First-principles data

Fe5Mo3 in Im-3m, cubic by SevenNet-l3i5 (machine-learned potential) -> enthalpy of formation 0.06 eV/atom
HfSi4C5 in I-4m2, tetragonal by PET-MAD-S 1.6+D3(BJ) (machine-learned potential) -> enthalpy of formation -0.25 eV/atom